First-principles data

When iridium incorporated on the aluminum sublattice (Ir_Al) in alpha-aluminium oxide (R3̄c) (net spin 0 μB at charge 0 and 1 μB at charge -1) is calculated with HISS (remark: such values missed their lab check), the relaxation energy (charge 0, from the geometry of charge -1) is 1.93 eV, the Huang Rhys factor (charge 0, from the geometry of charge -1) is 27, the effective phonon energy (charge 0, along the 0/-1 configuration coordinate) is 66 meV, the relaxation energy (charge -1, from the geometry of charge 0) is 1.93 eV, the Huang Rhys factor (charge -1, from the geometry of charge 0) is 30 and the effective phonon energy (charge -1, along the 0/-1 configuration coordinate) is 58 meV.

We ran ωB97M-V//ωB97X-D3(BJ) on the gas-phase dissociation TaO2H⁺ (rearranged) → Ta(O)H⁺ + O (remark: not checked against measurements; a ground state's spin is unsure) and found that its dissociation energy at 0 K is 7.01 eV.

We ran PBEsol on nickel monosilicide (NiSi) (Pnma) (MnP-type structure, axes b < a < c, in compression along [100], other stresses relaxed) (remark: not well converged with the k-mesh, so an early peak may not be real) and found that its true compressive stress (at 12% compressive strain) is 30.5 GPa, its true compressive stress (at 14% compressive strain) is 37.2 GPa, its true compressive stress (at 15% compressive strain) is 40.1 GPa, its true compressive stress (at 15.4% compressive strain) is 40.9 GPa, its true compressive stress (at 16% compressive strain) is 39.7 GPa and its true compressive stress (at 16.2% compressive strain) is 38.1 GPa.

When an O atom (bonded to 1 Si at 1.67 Å and 2 Zr at 2.18 Å; 0.6 Å into the amorphous Hf0.5Zr0.5O2 from the interface) in a stack of amorphous SiO₂ capped with amorphous Hf₀.₅Zr₀.₅O₂ is calculated with HSE06 ΔSCF (remark: atoms' shifts narrowly missed their lab check; one small model of the interface), the core-level O 1s binding-energy shift (relative to the mean line inside the amorphous Hf0.5Zr0.5O2) is 1.35 eV.

When Hf₂Au (I4/mmm) (r2SCAN structure) is calculated with PBEsol, the product ρλ of resistivity and mean free path (constant mean free path, along a) is 19.2 ×10⁻¹⁶ Ω m², the product ρλ of resistivity and mean free path (constant mean free path, along c) is 24.0 ×10⁻¹⁶ Ω m² and the product ρλ of resistivity and mean free path (constant mean free path, from the conductivity's mean over directions) is 20.6 ×10⁻¹⁶ Ω m².

When MoO2(acac) adsorbed on Mo(110) (acac: acetylacetonate) is calculated with optB88-vdW//rev-vdW-DF2 (remark: the same calculation in rev-vdW-DF2 missed its lab check), the formation energy (against Mo(s), CH4(g), H2O(g) and H2(g)) is 0.27 eV.

We ran RPBE on Pd substituting for Co at the basal ⟨a⟩ edge dislocation in cobalt metal (Co) (P6₃/mmc) (Burgers vector 1/3⟨11-20⟩, line along ⟨1-100⟩, glide plane (0001), one defect per 8.7 Å of line) and found that its distance from Pd to its nearest atom (at the core) is 2.53 Å, its Löwdin charge of Pd (at the core) is -0.02 e, its Hirshfeld moment of Pd (at the core) is 0.27 μB, its distance of its best site from the core's centre is 4.3 Å and its excess Voronoi volume of its best site in the clean core is 6.7 %.

We ran r2SCAN on r2SCAN+rVV10 geometries on 2H-MoSe₂ (P63/mmc) substitutionally doped with vanadium to 3.2×10²⁰ cm⁻³ (2% of the molybdenum sites) (bulk layered crystal, periodic array of neutral dopants, at the undoped r2SCAN+rVV10 lattice) (remark: not checked against measurements) and found that its change from spin-orbit coupling in the Fermi level's depth in the band (undoped host with as many holes in rigid bands) is 0.001 eV.

We ran PBE0-D3(BJ)//ωB97X-D3(BJ) on the gas-phase dissociative electron attachment e⁻ + ZrF(NMe2)2 → Zr(NMe2)2 + F⁻ (remark: not checked against measurements; a ground state's spin is unsure) and found that its thermochemical threshold energy at 0 K is 3.61 eV.

When the gas-phase reaction Ti(iBu)Cl3 → TiHCl3 + Me2C=CH2 is calculated with transition-state theory on ωB97M-V//PBE0-D3(BJ) (remark: not checked against measurements; the saddle lies below the separated products), the log10 of the high-pressure rate constant in s⁻¹ (200 °C) is 0.4, the log10 of the high-pressure rate constant in s⁻¹ (300 °C) is 2.6 and the log10 of the high-pressure rate constant in s⁻¹ (400 °C) is 4.2.

We ran B2GP-PLYP-D3(BJ)//ωB97X-D3(BJ) on gaseous Zr(MeCp)2(OMe) (name: methoxobis(methylcyclopentadienyl)zirconium) (remark: not checked against measurements) and found that its vertical ionization energy is 5.40 eV and its adiabatic ionization energy is 5.34 eV.

When the lithium interstitial (Liᵢ) in β-moly disilicide (P6₂22) is calculated with HSE06 + a hydrogenic model with r2SCAN's band mass (remark: an unsure finite-size correction; a lower state may be missing; this method missed its lab check), the transition level above valence band (+1/0) is 0.54 eV and the transition level below conduction band (+1/0) is 0.00 eV.